Within HSE06, chalcopyrite zinc tin nitride is found to have a theoretical direct band gap of 1.19 eV and a theoretical band gap including spin-orbit coupling of 1.19 eV. Sr2ZnO3 (space group Pnma) was studied in r²SCAN, where its magnetization M equals 0.00 Bohr magnetons per atom. GeNb<sub>2</sub>O<sub>7</sub> (space group C2, no. 5) was studied in r²SCAN+rVV10, where its formation enthalpy equals -2.56 eV atom⁻¹. Within r²SCAN, NbIn<sub>2</sub>Sn intermetallic (space group P-1, no. 2) (no spin) is found to have a theoretical bandgap energy of 0.00 eV. Dy2PdGeO6 (space group P-4m2) was studied in r²SCAN, where its average volume per atom equals 12.5 A^3/atom. Sc3PdH4 (space group P4/mmm) was studied in r²SCAN, where its average volume per atom equals 11.2 A^3/atom. A (01-12)-oriented surface of ordered Mg<sub>0.5</sub>Hg<sub>0.5</sub>NiO<sub>2</sub> (space group P-3m1, no. 164) was studied in r²SCAN+U, where its valence band maximum below the vacuum level equals 4.94 eV. Within r²SCAN, Y<sub>2</sub>Co<sub>3</sub>Zn<sub>14</sub> intermetallic (space group R-3m, no. 166) is found to have a K<sub>0</sub> of 103 GPa. Ag<sub>3</sub>AlP<sub>2</sub> (silver aluminum phosphide) (space group Pm, no. 6) was studied in r²SCAN+rVV10, where its formation enthalpy equals -0.18 eV atom⁻¹. Within r²SCAN, Ni<sub>2</sub>Pd<sub>11</sub>Sb<sub>2</sub> (nickel palladium antimonide) (space group C2/m, no. 12) is found to have a ρ of 11.22 g/cm^3, an energy above the lowest-energy combination of other phases of 37 meV/atom, a crystal binding energy relative to isolated atoms of 4.18 eV atom⁻¹ and a DOS at the Fermi level of 0.60 per eV per atom. HfWO<sub>5</sub> (hafnium tungsten oxide) (space group Pnma, no. 62) was studied in r²SCAN+rVV10, where its ρ equals 8.20 g/cm^3, its energy above the lowest-energy combination of other phases equals 66 meV/atom and its crystal binding energy relative to isolated atoms equals 7.11 eV atom⁻¹. Within r²SCAN+U, TlNiInI<sub>6</sub> (thallium nickel indium iodide) (space group P-1, no. 2) is found to have an average volume per atom of 45.0 A^3/atom.